First-principles data

PET-OMat-S+D3(BJ) (machine-learned potential) predicts that InGaP2 (P3m1) (at 1.5 GPa) has a volume of 22.4 Å³ per atom.
HSE predicts that LuNbO4 (P2/c) has a calculated smallest direct gap of 5.230 eV.